{"compound": "PbIn₃PtRb", "space_group": "Pmm2", "method": "DFT-HSE06", "mass per unit volume [g/cm³]": 6.76, "E_hull (compound itself excluded from the hull) [meV atom⁻¹]": 190}
{"compound": "Zr₂MnNaF₁₁", "space_group": "C2/m", "method": "DFT-PBE", "mass per unit volume [g/cm³]": 3.41, "E_hull (compound itself excluded from the hull) [meV atom⁻¹]": -12, "E_coh per atom [eV/atom]": 5.38}
{"compound": "beryllium fluoride", "space_group": "Imm2", "method": "DFT-PBE", "mass per unit volume [g/cm³]": 1.27, "E_hull (compound itself excluded from the hull) [meV atom⁻¹]": 23, "E_coh per atom [eV/atom]": 5.25, "experimental value": "BeF2 (amorphous, glass): density 1.99 g/cm³; BeF2 (phase not stated): cohesive energy 359.4 kcal/mol (experimental atomization energy per formula unit)"}
{"compound": "LiOH·H₂O", "space_group": "Pm", "method": "DFT-r2SCAN", "mass per unit volume [g/cm³]": 1.54, "E_hull (compound itself excluded from the hull) [meV atom⁻¹]": 20, "E_coh per atom [eV/atom]": 3.72, "experimental value": "LiOH(H2O) (monoclinic, C2/m): density 1.51 g/cm³"}